ferroelectric Pca2_1 Hf₀.₅Zr₀.₅O₂(001) film sandwiched between Nb(110) electrodes under short-circuit conditions, 8 cation planes thick, ordered alloy, bcc Nb strained to fit the film, abrupt single-domain model, polarization counted from cubic fluorite, polarized from bottom to top, with one O moved from the film's outermost layer into the electrode at the bottom interface, one per 79 Å², neutral cell
functional: r2SCAN+rVV10
remark: this method missed its lab check
energy to transfer that O atom into the electrode: 0.96 eV

ferroelectric Pca2_1 Hf₀.₅Zr₀.₅O₂(001) film sandwiched between Pd(110) electrodes under short-circuit conditions, 8 cation planes thick, ordered alloy, fcc Pd strained to fit the film, abrupt single-domain model, polarization counted from cubic fluorite, polarized from bottom to top, with one O moved from the film's outermost layer into the electrode at the bottom interface, one per 79 Å², neutral cell
functional: PBEsol with a finer k-mesh on r2SCAN+rVV10 geometries
remark: the same calculation in r2SCAN+rVV10 missed its lab check; an electrode reconstructed; the defect may be spread over several sites; includes a slide or shear of the stack
energy to transfer that O atom into the electrode: 2.52 eV